Computed values

MgO (Fm-3m) (in shear on (001) along [100], other stresses relaxed) was studied in r2SCAN meta-GGA, where its minimum Mg–O distance at maximum stress among atoms that are neighbors in the unstrained crystal equals 2.04 Å and its maximum Mg–O bond length at peak stress (bonds as defined in the unstrained crystal) equals 2.35 Å.
Within ωB97X-D3(BJ), gaseous Mg(OH)(OtBu)⁺ (doublet, cation of: (tert-butoxo)(hydroxo)magnesium) is found to have a distance from the Mg centre to the nearest ligand O atom of 1.725 Å, a maximum Mg–O distance (central atom to ligand) of 1.888 Å and an O–Mg–O angle of 176 degrees.